First-principles data

compound	functional	remark	result
the gas-phase oxidative addition Co(CH2CHCH2)(CO)2 + CH3OH → CoH(CH2CHCH2)(CH3O)(CO)2	ωB97M-V//ωB97X-D3(BJ)	this method missed its lab check on activation energies	H(TS) − H(separated reactants) at 298 K on the singlet (S = 0) surface 128.0 kJ mol⁻¹
gas-phase reaction between BCl3 and GeH3 yielding BCl2 and GeH3Cl by abstraction	r2SCAN-D4//ωB97X-D3(BJ)	the same calculation in ωB97M-V missed its lab check on activation energies; the saddle lies below the separated products	doublet TS enthalpy relative to isolated reactants (T = 298 K) 73.9 kJ mol⁻¹
TiF4 + In(CH3)3 → Ti(CH3)F3 + In(CH3)2F (gas-phase ligand exchange)	PBE0-D3(BJ)//ωB97X-D3(BJ)	not checked against measurements; the saddle lies below the separated products; a lower saddle may exist	H(TS) − H(separated reactants) at 298 K on the singlet (S = 0) surface 4.2 kJ mol⁻¹
vapor-phase oxidative addition (OA) step MoBr4 + CH4 → MoH(CH3)Br4	PBE0-D3(BJ)//ωB97X-D3(BJ)	the same calculation in ωB97M-V missed its lab check on activation energies	H(TS) − H(separated reactants) at 298 K on the singlet (S = 0) surface 202.4 kJ mol⁻¹